First-principles data

LiCuZrSe3 in P21/m / r2SCAN / Cu 3d electron count per atom (filled states): 9.7 / DOS-weighted average of E − E_VBM over occupied Cu 3d states: -2.59 eV / Zr 4d electron count per atom (filled states): 2.7 / Se 4p electron count per atom (filled states): 4.7 / DOS-weighted average of E − E_VBM over occupied Se 4p states: -3.16 eV
Rb2ZnPH in P21/m / r2SCAN+rVV10 / Rb 4p electron count per atom (filled states): 6.0 / DOS-weighted average of E − E_VBM over occupied Rb 4p states: -11.58 eV / Zn 3d electron count per atom (filled states): 10 / DOS-weighted average of E − E_VBM over occupied Zn 3d states: -6.51 eV / P 3p electron count per atom (filled states): 4.8 / DOS-weighted average of E − E_VBM over occupied P 3p states: -0.87 eV
Hf4MoIr3 in I4/mmm / r2SCAN / Hf 5d electron count per atom (filled states): 2.9 / Hf 5d-band center vs. EF (occupied states): -3.28 eV / Mo 4d electron count per atom (filled states): 5.6 / Mo 4d-band center vs. EF (occupied states): -1.90 eV / Ir 5d electron count per atom (filled states): 7.9 / Ir 5d-band center vs. EF (occupied states): -3.70 eV
davidlloydite (Zn3(AsO4)2·4H2O) / r2SCAN / Zn 3d electron count per atom (filled states): 9.9 / DOS-weighted average of E − E_VBM over occupied Zn 3d states: -3.70 eV / H 1s electron count per atom (filled states): 0.4 / DOS-weighted average of E − E_VBM over occupied H 1s states: -6.81 eV / As 4s electron count per atom (filled states): 0.5 / DOS-weighted average of E − E_VBM over occupied As 4s states: -8.39 eV
NiCm6Si2S14 in P3 / r2SCAN / S 3p electron count per atom (filled states): 4.6 / DOS-weighted average of E − E_VBM over occupied S 3p states: -2.43 eV
ScNi3Si2 in P6/mmm / r2SCAN / Sc 3d electron count per atom (filled states): 1.9 / Sc 3d-band center vs. EF (occupied states): -2.45 eV / Ni 3d electron count per atom (filled states): 8.9 / Ni 3d-band center vs. EF (occupied states): -2.63 eV / Si 3p electron count per atom (filled states): 3.1 / Si 3p-band center vs. EF (occupied states): -4.55 eV
EuZn2Sn2 in P4/nmm / r2SCAN / Eu 5d electron count per atom (filled states): 1.7 / Eu 5d-band center vs. EF (occupied states): -3.39 eV / Eu 4f electron count per atom (filled states): 6.9 / Eu 4f-band center vs. EF (occupied states): -0.53 eV / Zn 3d electron count per atom (filled states): 10 / Zn 3d-band center vs. EF (occupied states): -7.99 eV
Rb3AlO3 in C2/m / r2SCAN / Rb 4p electron count per atom (filled states): 5.9 / DOS-weighted average of E − E_VBM over occupied Rb 4p states: -10.27 eV / Al 3p electron count per atom (filled states): 0.8 / DOS-weighted average of E − E_VBM over occupied Al 3p states: -2.22 eV / O 2p electron count per atom (filled states): 5.3 / DOS-weighted average of E − E_VBM over occupied O 2p states: -1.19 eV
Sr2In2O5 in C2/m / r2SCAN / In 5s electron count per atom (filled states): 0.6 / DOS-weighted average of E − E_VBM over occupied In 5s states: -4.67 eV / In 5p electron count per atom (filled states): 0.8 / DOS-weighted average of E − E_VBM over occupied In 5p states: -2.70 eV / O 2p electron count per atom (filled states): 5.1 / DOS-weighted average of E − E_VBM over occupied O 2p states: -1.64 eV
CsCoHP3O10 in C2 / r2SCAN+U / Cs 5p electron count per atom (filled states): 6.0 / DOS-weighted average of E − E_VBM over occupied Cs 5p states: -5.52 eV / Co 3d electron count per atom (filled states): 6.7 / DOS-weighted average of E − E_VBM over occupied Co 3d states: -4.77 eV / H 1s electron count per atom (filled states): 0.4 / DOS-weighted average of E − E_VBM over occupied H 1s states: -7.37 eV
Tl3Ca2UTe6 in C2/m / r2SCAN+rVV10 / Tl 6s electron count per atom (filled states): 1.9 / DOS-weighted average of E − E_VBM over occupied Tl 6s states: -4.59 eV / Tl 6p electron count per atom (filled states): 1.1 / U 6d electron count per atom (filled states): 2.7 / U 5f electron count per atom (filled states): 2.9 / DOS-weighted average of E − E_VBM over occupied U 5f states: -0.84 eV
RbLiAmO3 in Cmcm / r2SCAN / O 2p electron count per atom (filled states): 4.9 / O 2p-band center vs. EF (occupied states): -3.38 eV
Ag(AsF6)2 in P-1 / r2SCAN+rVV10 / F 2p electron count per atom (filled states): 5.5 / DOS-weighted average of E − E_VBM over occupied F 2p states: -2.60 eV
Sr3Rh2Sn4 in C2/m / r2SCAN / Rh 4d electron count per atom (filled states): 8.6 / Rh 4d-band center vs. EF (occupied states): -2.31 eV / Sn 5s electron count per atom (filled states): 1.6 / Sn 5s-band center vs. EF (occupied states): -7.42 eV / Sn 5p electron count per atom (filled states): 3.1 / Sn 5p-band center vs. EF (occupied states): -2.33 eV
Ca3Ir8B6 in Fmmm / r2SCAN / Ir 5d electron count per atom (filled states): 8.0 / Ir 5d-band center vs. EF (occupied states): -3.49 eV / B 2p electron count per atom (filled states): 2.6 / B 2p-band center vs. EF (occupied states): -4.67 eV
VPd12Ga3 in P4/mmm / r2SCAN / Ga 4p electron count per atom (filled states): 1.9 / Ga 4p-band center vs. EF (occupied states): -3.84 eV
Sr2LaMoO6 in C2/m / r2SCAN+U / O 2p electron count per atom (filled states): 5.0 / DOS-weighted average of E − E_VBM over occupied O 2p states: -3.17 eV
Ge3TeSe2 in P3m1 / r2SCAN+rVV10 / Ge 4s electron count per atom (filled states): 1.9 / DOS-weighted average of E − E_VBM over occupied Ge 4s states: -7.36 eV / Ge 4p electron count per atom (filled states): 2.1 / Te 5s electron count per atom (filled states): 1.7 / DOS-weighted average of E − E_VBM over occupied Te 5s states: -11.64 eV / Te 5p electron count per atom (filled states): 4.1
CuSeS in Pmn21 / r2SCAN / Cu 3d electron count per atom (filled states): 9.6 / Cu 3d-band center vs. EF (occupied states): -2.77 eV / Se 4p electron count per atom (filled states): 4.3 / Se 4p-band center vs. EF (occupied states): -3.98 eV / S 3p electron count per atom (filled states): 4.5 / S 3p-band center vs. EF (occupied states): -4.35 eV
LaPdIn in Pnma / r2SCAN / La 5d electron count per atom (filled states): 2.1 / La 5d-band center vs. EF (occupied states): -2.43 eV / La 4f electron count per atom (filled states): 0.2 / La 4f-band center vs. EF (occupied states): -1.93 eV / Pd 4d electron count per atom (filled states): 9.2 / Pd 4d-band center vs. EF (occupied states): -3.49 eV
C11H12CuMoN2O9P2 in P-1 / r2SCAN+rVV10 / O 2p electron count per atom (filled states): 4.9 / DOS-weighted average of E − E_VBM over occupied O 2p states: -3.44 eV
YbPb in P4/mmm / r2SCAN / Yb 5d electron count per atom (filled states): 1.7 / Yb 5d-band center vs. EF (occupied states): -3.51 eV / Yb 4f electron count per atom (filled states): 13.8 / Yb 4f-band center vs. EF (occupied states): -0.44 eV / Pb 6s electron count per atom (filled states): 1.4 / Pb 6s-band center vs. EF (occupied states): -8.76 eV
Sr2Pt4GaSn3 in P-4m2 / r2SCAN / Sn 5s electron count per atom (filled states): 1.5 / Sn 5s-band center vs. EF (occupied states): -7.83 eV / Sn 5p electron count per atom (filled states): 2.9 / Sn 5p-band center vs. EF (occupied states): -3.35 eV
MgNiPtIn in F-43m / r2SCAN / In 5p electron count per atom (filled states): 2.7 / In 5p-band center vs. EF (occupied states): -3.76 eV
RbK3F4 in Cmmm / r2SCAN / Rb 4p electron count per atom (filled states): 6.0 / DOS-weighted average of E − E_VBM over occupied Rb 4p states: -7.16 eV / K 3p electron count per atom (filled states): 6.0 / DOS-weighted average of E − E_VBM over occupied K 3p states: -9.82 eV / F 2p electron count per atom (filled states): 5.8 / DOS-weighted average of E − E_VBM over occupied F 2p states: -0.31 eV
Zr2Cr4Zn3C3 in C2/c / r2SCAN / Zr 4d electron count per atom (filled states): 3.1 / Zr 4d-band center vs. EF (occupied states): -2.78 eV / Cr 3d electron count per atom (filled states): 5.1 / Cr 3d-band center vs. EF (occupied states): -2.33 eV / Zn 3d electron count per atom (filled states): 9.9 / Zn 3d-band center vs. EF (occupied states): -7.14 eV
CaCuO2 in C2/m / r2SCAN+U / Cu 3d electron count per atom (filled states): 9.2 / DOS-weighted average of E − E_VBM over occupied Cu 3d states: -3.62 eV / O 2p electron count per atom (filled states): 5.3 / DOS-weighted average of E − E_VBM over occupied O 2p states: -2.47 eV
Ga2SiF6 in Pnnm / r2SCAN / Ga 4s electron count per atom (filled states): 1.8 / DOS-weighted average of E − E_VBM over occupied Ga 4s states: -1.46 eV / Ga 4p electron count per atom (filled states): 0.5 / DOS-weighted average of E − E_VBM over occupied Ga 4p states: -3.59 eV / Si 3p electron count per atom (filled states): 0.7 / DOS-weighted average of E − E_VBM over occupied Si 3p states: -6.75 eV
Ba3InRuIrO9 in P63mc / r2SCAN / Ba 5p electron count per atom (filled states): 5.9 / DOS-weighted average of E − E_VBM over occupied Ba 5p states: -11.95 eV / In 5s electron count per atom (filled states): 0.5 / DOS-weighted average of E − E_VBM over occupied In 5s states: -7.27 eV / In 5p electron count per atom (filled states): 0.7 / DOS-weighted average of E − E_VBM over occupied In 5p states: -5.03 eV
RbReCl6 in R-3 / r2SCAN+rVV10 / Rb 4p electron count per atom (filled states): 6.0 / Rb 4p-band center vs. EF (occupied states): -9.72 eV / Re 5d electron count per atom (filled states): 4.8 / Re 5d-band center vs. EF (occupied states): -3.86 eV / Cl 3p electron count per atom (filled states): 5.4 / Cl 3p-band center vs. EF (occupied states): -2.83 eV
In3AlAs4 in P-43m / r2SCAN+rVV10 / In 5s electron count per atom (filled states): 1.0 / DOS-weighted average of E − E_VBM over occupied In 5s states: -5.77 eV / In 5p electron count per atom (filled states): 1.7 / Al 3p electron count per atom (filled states): 1.7 / As 4s electron count per atom (filled states): 1.5 / DOS-weighted average of E − E_VBM over occupied As 4s states: -10.62 eV
Sc2AsS in P63/mmc / r2SCAN / S 3p electron count per atom (filled states): 4.8 / S 3p-band center vs. EF (occupied states): -4.89 eV